Calculated properties

gas-phase ligand exchange Si(CH3)3(N(CH3)2) + SiH2Cl2 → SiCl(CH3)3 + SiH2ClN(CH3)2 | ωB97X-D3(BJ) | newly formed Si–Cl bond distance in product 1: 2.08 Å | MBO of the newly formed Si–Cl bond in product 1: 1.09 | Hirshfeld partial charge on the Si atom of the first product: 0.39 e | interatomic distance R(Si-N) of the newly created bond in the second product: 1.70 Å | MBO(Si–N) for the new bond in the second product: 1.21 | Hirshfeld charge on Si in the second product: 0.36 e
gas-phase ligand-exchange reaction SiH₂Cl₂ + BH₃ → SiH₃Cl + BH₂Cl | ωB97X-D3(BJ) | bond length r(Si–Cl) (reactant 1, reacting bond): 2.04 Å | MBO(Si–Cl) for the reacting bond in the first reactant: 1.18 | Hirshfeld charge of Si in the first reactant: 0.35 e | length of the reacting B–H bond in the second reactant: 1.20 Å | BO_Mayer(B–H) of the reacting bond in reactant 2: 0.98 | boron partial charge in reactant 2 (Hirshfeld scheme): 0.18 e
gaseous SiCl(NH2)3, name: triaminochlorosilane | ωB97X-D3(BJ) | R_Si–Cl: 2.073 Å | distance from central Si to ligand N: 1.699 Å | smallest chlorine–silicon–nitrogen angle: 103 deg | θ_max(Cl–Si–N): 118 deg | smallest N–Si–N bond angle: 106 deg | largest N–Si–N bond angle: 123 deg
transition state of the gas-phase oxidative addition MoCp2 + SiH2Cl2 → Mo(SiH2Cl)Cp2Cl, on the singlet surface | ωB97X-D3(BJ) (remark: spin-contaminated) | breaking Si–Cl bond length: 2.05 Å | Si-Cl Mayer bond order (breaking bond): 1.09 | d(Mo–Si) of the forming bond: 3.54 Å | Mayer bond order of the developing molybdenum–silicon bond: 0.10 | d(Mo–Cl) of the forming bond: 3.17 Å | Mayer bond order of the developing molybdenum–chlorine bond: 0.13